DFT results

reaction Rh(acac)(cod)* → Rh(CH3C(O)CHC(CH2)O)(cod)* + H* on Rh(111) precovered with 10.2 H per nm², 1.57 nm² cell, acac: acetylacetonate, cod: 1,5-cyclooctadiene by rev-vdW-DF2 (remark: this method missed its lab check on clean surfaces' barriers; any barrier to entering the layer is left out) => transition-state energy relative to the gas-phase reactant -1.75 eV
TiI2 adsorbate on (021)-oriented C49 TiSi2 terminated by its Si plane (lattice constants a < c < b) by rev-vdW-DF2 (remark: this method missed its lab check) => ΔEf (vs. Ti(s), HI(g), H2(g)) -4.17 eV
Al8Mo3 (space group C2/m), Al vacancy, site of multiplicity 4 and symmetry m, lowest such form found, cell with β = 101° by RPBE + dilute-defect thermodynamics (remark: the same calculation in r2SCAN missed its lab check on diffusion in compounds) => effective formation energy at 300 °C in the stoichiometric crystal 1.92 eV, effective formation energy at 300 °C with 0.2 at.% excess Al 2.43 eV, effective formation energy at 300 °C with 0.2 at.% excess Mo 1.48 eV
gaseous P(SiH3)3, name: tris(silyl)phosphine by ωB97M-V without VV10//ωB97X-D3(BJ) (remark: not checked against measurements) => rotationally averaged electronic polarisability in the static limit 16.9 Å^3
pre-reaction complex of the gas-phase ligand exchange SiCl(CH3)3 + BH3 → SiHCl(CH3)2 + BH2CH3, singlet by PBE0-D3(BJ)//ωB97X-D3(BJ) (remark: not checked against measurements) => H − H(separated reactants) at 298 K -32.5 kJ/mol
an interstitial O2 molecule in amorphous In-Ga-Zn oxide (In:Ga:Zn = 5:1:3), at a site beside a void where it rests at charge 0 as a triplet O2 molecule, with O bonded to no metal, and O bonded to no metal, Fermi level at the conduction band minimum, against O2 gas by HISS (remark: a learned potential made the glass; not checked against measurements, and a related check on crystals missed; without dispersion; one site in one model; includes a lasting rearrangement of the glass) => formation energy of the defect in the -2 charge state -0.27 eV
clean tungsten (110) surface, reaction [C4H7O]* + Ru(tmm)(CO)3 → [C4H7O]Ru(tmm)(CO)2* + CO (Ru(tmm)(CO)3 = tricarbonyl(trimethylenemethane)ruthenium) at a full inhibitor layer of butanal (bound by butanal → C4H7O* + ½ H2; 4.0 per nm²), less one molecule per cell,, 1.48 nm² cell, gas at 10 Pa by transition-state theory on optB88-vdW//r2SCAN+rVV10 (remark: not checked against measurements; from a constrained structure, not a true saddle; with estimated vibrations) => decadic logarithm of the rate coefficient in s⁻¹ for reaction out of the adsorbed state at 250 °C 3.9
the gas-phase dissociative ionization e⁻ + ZnMe(CH2Ph) → Zn(CH2Ph) + CH3⁺ + 2 e⁻ by ωB97M-V//ωB97X-D3(BJ) (remark: not checked against measurements) => thermochemical threshold at 0 K 12.83 eV
monolayer SnSe in the SnS structure, at -2% biaxial strain, relaxed from a polar start by GGA-PBEsol (remark: not checked against measurements; it has no polar well) => in-plane lattice constant along armchair 4.152 Å, lattice period along the zigzag axis 4.152 Å, thickness t between the top and bottom planes of atoms 2.74 Å, polar metal displacement (armchair direction) -0.001 Å, 2D normal stress along the armchair axis (tension positive, compression negative) -1.90 N/m, in-plane 2D stress along zigzag (negative if compressive) -1.90 N/m
gas-phase dissociative electron attachment e⁻ + (CF3)2C=CH2 → CF3CCH2⁻ + CF3, parent molecule: hexafluoroisobutene by r2SCAN-D4//ωB97X-D3(BJ) (remark: not checked against measurements) => thermochemical threshold at 0 K 2.44 eV
SiF on Ni-terminated delta-Ni2Si(100), cell setting b < a < c, 1.05 nm² cell by rev-vdW-DF2 (remark: not checked against measurements) => average formation energy per adsorbate at a coverage of 1.0 nm⁻², relative to gas-phase HF, SiH4 and H2 -1.98 eV, average formation energy per adsorbate at a coverage of 3.8 nm⁻², relative to gas-phase HF, SiH4 and H2 -2.12 eV, average formation energy per adsorbate at a coverage of 5.7 nm⁻², relative to gas-phase HF, SiH4 and H2 -2.12 eV, average formation energy per adsorbate at a coverage of 7.6 nm⁻², relative to gas-phase HF, SiH4 and H2 -2.13 eV, average formation energy per adsorbate at a coverage of 9.6 nm⁻², relative to gas-phase HF, SiH4 and H2 -2.00 eV, average formation energy per adsorbate at a coverage of 11.5 nm⁻², relative to gas-phase HF, SiH4 and H2 -1.80 eV
an O vacancy near the interface of amorphous Al2O3 on ZnO(11-20), 2.3 Å into the ZnO from interface 1, total charge +1, reaction: H in the O vacancy → the vacancy + H on a nearby anion by HISS (remark: one path at one site in one model; the products have a lower arrangement; not checked against measurements) => activation energy for the reverse reaction, Ea,r 0.56 eV, EFS − EIS 1.27 eV
amorphous InGaZnO4 generated with a cooling rate of 270 K/ps, O atom (bonded to 2 In and 2 Ga; 3.79 Å from the defect) at an O vacancy (charge +2; the missing O was bonded to 3 In; nearest metals In at 2.3 Å, In at 2.5 Å, In at 2.7 Å, In at 3.2 Å and Ga at 3.5 Å) by r²SCAN (remark: such values missed their lab check; a learned potential made the glass) => electric quadrupole coupling constant C_Q of the O-17 nucleus 2.81 MHz, EFG tensor asymmetry 0.63
clean molybdenum (110) surface, reaction HfCl4 → HfCl3* + Cl*, 1.12 nm² cell, gas at 10 Pa by transition-state theory on r2SCAN+rVV10 (remark: this method missed its lab check on sticking probabilities; an unconfirmed saddle; the product can fall back, so it assumes a further step that takes 1 s; the product is barely a minimum; with estimated vibrations) => log10 of the site-normalised net rate (s⁻¹) at 150 °C, parallel reactions not considered -0.6, log10 of the site-normalised net rate (s⁻¹) at 250 °C, parallel reactions not considered -0.5, log10 of the site-normalised net rate (s⁻¹) at 350 °C, parallel reactions not considered -0.4, log10 of the site-normalised net rate (s⁻¹) at 450 °C, parallel reactions not considered -0.3
SiC (space group P63mc), interstitial H at the stacking fault (4,1) on (0001), 4H polytype, Zhdanov numbers counted towards the Si face, charge +1, relative to its lowest site in the bulk on the polar fault's lower-energy side by HSE06 on r2SCAN geometries (VASP) (remark: not checked against measurements; uncertain by about 0.005 eV from the potential step across the fault) => relative defect energy ΔE at a site neighbouring 1 C, 1.7 Å from the fault mid-plane on the anion-face side 0.056 eV, relative defect energy ΔE at a site neighbouring 1 C, 3.5 Å from the fault mid-plane on the anion-face side 0.004 eV
Si substituting for Mo at the tetragonal MoSi2(110)/N-terminated TiN(111) coincidence interface, substituting for Mo 0.2 Å from the interface plane, one antisite atom per 0.71 nm², matched at 4:9 surface cells, rotated by 0.1°, TiN strained by 0.9% and 0.6% by r²SCAN (remark: not checked against measurements; an idealized interface, with no sites tried inside the TiN; the antisite atom relaxes over 1 Å off that site) => solute binding energy relative to a substitutional site in bulk MoSi2, negative if bound -5.84 eV